DFT results

tetragonal-phase ZrO2 with space group P42/nmc, epitaxial constraint: polar phase (001), biaxial strain 0%, orientation chosen by lowest energy for this phase | r²SCAN+rVV10 | effective coordination number of Zr: 6.4 | mean bond length of Zr: 2.148 Å | effective coordination number of O: 3.2 | mean bond length of O: 2.148 Å